Simulation summary

HSE12 run on GaHf4Se8 (#216), constrained to the Hf4GaS8 lattice finished: density of states within about 0.4 eV of the Fermi level = 0.269 states/eV per atom
PBEsol run on Ga5RuU (#123), uniaxially strained by +2.4% along [001] finished: net moment = 0.00 μB/atom